An ordered monolayer of the thiol C12H26S (R-SH → RS* + ½ H2, R = dodecyl) on clean platinum (111) surface (3.75 molecules per nm², 1 per cell) was studied in optB88-vdW on rev-vdW-DF2 geometries (remark: this kind of calculation missed its lab check; such changes were mostly too negative; noisy by about 0.05 eV), where its WF shift vs. uncoated substrate equals -2.07 eV. An ordered monolayer of the alkyne C10H18 (R-C≡CH → RCC* + ½ H2, R = octyl) on bare TiN(100) (3.2 molecules per nm², 2 per cell) was studied in rev-vdW-DF2 (remark: this kind of calculation missed its lab check; such changes were mostly too negative), where its WF shift vs. uncoated substrate equals 0.77 eV. An ordered monolayer of the phosphonic acid C18H39O3P (R-PO(OH)2 → RPO3H* + H*, R = octadecyl, H* on a surface anion) on HfO2(-111) (monoclinic, clean surface) (2.29 molecules per nm², 1 per cell) was studied in optB88-vdW on rev-vdW-DF2 geometries (remark: this kind of calculation missed its lab check; such changes were mostly too negative; protons moved, so the layer isn't quite the equation's product), where its ΔWF upon coating (vacuum-level offset, band bending not included) equals -1.27 eV. An ordered monolayer of the sulfonic acid C12H26O3S (R-SO3H → RSO3* + ½ H2, R = dodecyl) on clean molybdenum (110) surface (4.09 molecules per nm², 2 per cell) was studied in r2SCAN+rVV10 on rev-vdW-DF2 geometries (remark: this kind of calculation missed its lab check; such changes were mostly too negative), where its WF shift vs. uncoated substrate equals -2.98 eV.